Computed values

Si, interstitial zirconium, charge +2, spin 1, about C3v symmetry, nucleus: Si with 4 Si at 2.35 to 2.36 Å, 4.54 Å from the atom with the most spin, mean of 6 alike; PBEsol on HSE06 geometries; net unpaired spin inside the atomic Voronoi polyhedron: 0.009 electrons